DFT results

* stishovite (silicon dioxide), (100) slab, 6.3 Å thick: r²SCAN (remark: doubtful: it includes the strain energy of another functional's geometry) surface energy σ 1.38 J m⁻²; vs expt.: SiO2 (amorphous): mean surface energy = 0.259 J/m² (296 K, heat of solution)
* Ga2NP (11-20) (No. 156), 3.5 Å thick: PW91 (remark: doubtful: it includes the strain energy of another functional's geometry) surface energy σ 0.40 J m⁻²
* InGaAlP3 (11-20) (No. 156), 7.9 Å thick: WC (remark: doubtful: it includes the strain energy of another functional's geometry) surface energy σ 0.78 J m⁻²
* CuZnS2 (P3m1), (11-20) surface, 3.7 Å film: PBE surface energy σ 0.43 J m⁻²
* Ga2AlSb3 (11-20) (No. 156), 6.6 Å thick: PBEsol (remark: doubtful: it includes the strain energy of another functional's geometry) surface energy σ 0.63 J m⁻²
* iridium ditelluride (010) (No. 12), 6.0 Å thick: r²SCAN (remark: doubtful: it includes the strain energy of another functional's geometry) surface energy σ 1.02 J m⁻²
* Mn3Ir (P63/mmc), (0001) surface, 8.1 Å film: PET-OMat-S (machine-learned potential) surface energy σ 2.45 J m⁻²
* TiIn (110) (No. 123), 6.3 Å thick: PET-OMAD-S (machine-learned potential) surface energy σ 1.34 J m⁻²
* HfSiO (100) (No. 129), 4.9 Å thick: rev-vdW-DF2 (remark: doubtful: it includes the strain energy of another functional's geometry) surface energy σ 1.59 J m⁻²
* GeSiN2O (010) (No. 9), 5.7 Å thick: PBE surface energy σ 1.72 J m⁻²
* ordered In0.5Al0.5Sb (11-20) (No. 156), 6.7 Å thick: SCAN (remark: doubtful: it includes the strain energy of another functional's geometry) surface energy σ 0.51 J m⁻²
* ordered Hf0.25Zr0.75O2 (010) (No. 71), 6.9 Å thick: PET-OMAD-S (machine-learned potential) surface energy σ 0.81 J m⁻²
* ordered Hf0.5Zr0.5C (10-10) (No. 166), 5.7 Å thick: PBE (remark: doubtful: it includes the strain energy of another functional's geometry) surface energy σ 3.77 J m⁻²
* WC-type niobium mononitride (11-20), 8.8 Å thick: SevenNet-0 (machine-learned potential) surface energy σ 2.10 J m⁻²
* TiNbInC (11-20) (No. 187), 6.3 Å thick: PBEsol (remark: doubtful: it includes the strain energy of another functional's geometry) surface energy σ 2.43 J m⁻²
* AgLiS (100) (No. 63), 6.8 Å thick: PBE surface energy σ 0.40 J m⁻²